First-principles data

Crystal & System & Method & Result \\
\hline
α-cristobalite SiO2(101) with 2.4 OSiMe3 and 2.4 OH per nm² & recoil ejection of OH from the surface, kick along the outward normal to the group OH as a whole, which has 1 O-Si bond to the surface and whose O lies 4.38 Å below the highest atom, 1.63 nm² cell at 0 K, one trajectory after a recoil of 7.402 eV & r²SCAN molecular dynamics & rise of the OH (at 6.15 fs) 0.53 Å; rise of the OH (at 13.6 fs) 1.05 Å; rise of the OH (at 22.52 fs) 1.53 Å; rise of the OH (at 34.52 fs) 2.02 Å; rise of the OH (at 49.52 fs) 2.53 Å; rise of the OH (at 67.52 fs) 3.03 Å \\
hydroxylated anatase TiO2(001), with 4.7 terminal OH per nm² & recoil ejection of OH from the surface, kick along the outward normal to the group OH as a whole, which has 1 O-Ti bond to the surface and whose O lies 0.75 Å below the highest atom, 1.28 nm² cell at 0 K, one trajectory after a recoil of 5.724 eV & r²SCAN molecular dynamics & rise of the OH (at 6.93 fs) 0.53 Å; rise of the OH (at 15.15 fs) 1.06 Å; rise of the OH (at 24.15 fs) 1.51 Å; rise of the OH (at 37.65 fs) 2.03 Å; rise of the OH (at 54.15 fs) 2.50 Å \\